Compound & Symmetry & Case & Theory & Result \\
\hline
Sc3In2AlN6 & C2/m & - & PET-MAD-S 1.6 (machine-learned potential) & bulk modulus 199 GPa \\
WAlN2(11-20) surface & P3m1, no. 156 & 9.0 Å slab & vdW-DF-C09 & work function 3.71 eV \\